Simulation summary

Formula  Space group  System  Method  Remark  Result
C₁₀O₁₀Mn₂  C2/c  -  vdW-DF2  doubtful  mean electron effective mass 3.85 electron masses
Au2CuSb4  R-3m  -  HSE06  doubtful: the k-mesh, or the interpolation on it, may be too coarse  density of states within about 0.2 eV of the Fermi level 0.340 states/eV per atom
Si3Ge2Sn  I-4m2  -  SevenNet-0 (machine-learned potential)  -  formation energy 0.03 eV per atom
In₂Ag₂Au₇  Immm  -  MACE-MPA-0 (machine-learned potential)  -  shear modulus (Hill average) 18.18 GPa; Young's modulus (Hill average) 51.25 GPa; Poisson's ratio (Hill average) 0.409; longitudinal speed of sound in a polycrystal 2.909 km/s; transverse speed of sound in a polycrystal 1.139 km/s; elastic Debye temperature 142.4 K
AlInCoRh  F4̄3m  -  MACE-MPA-0 (machine-learned potential)  -  longitudinal speed of sound in a polycrystal 5.260 km/s; transverse speed of sound in a polycrystal 2.669 km/s; elastic Debye temperature 364.4 K
CoNaCs₂C₆N₆  Fm3̄m  ε_biax = +3.6% in the (001) plane  HSE06  doubtful: two programs disagree under PBEsol  mean electron effective mass 5.68 electron masses
PdCaGe  P2₁/c  -  HSE12s  -  density of states within about 0.4 eV of the Fermi level 0.325 states/eV per atom
AuPdTaMg  P4mm  -  PET-OMat-S (machine-learned potential)  -  volume 16.9 Å³ per atom
Sn₅RuSc  P4/mmm  -  vdW-DF2  -  formation energy 0.07 eV per atom
Au₂U  P6/mmm  -  BEEF-vdW  not the ground state; doubtful  lowest optical phonon at the zone centre (negative if imaginary) 52.30 cm⁻¹
V₂CuO₆  P1̄  -1% [001] uniaxial strain  HSE06  -  computed band gap 3.49 eV
NbS  P4/nmm  -  SevenNet-0 (machine-learned potential)  -  elastic constant C44 28.43 GPa; Poisson's ratio (Hill average) 0.337; longitudinal speed of sound in a polycrystal 4.350 km/s; transverse speed of sound in a polycrystal 2.159 km/s; elastic Debye temperature 283.9 K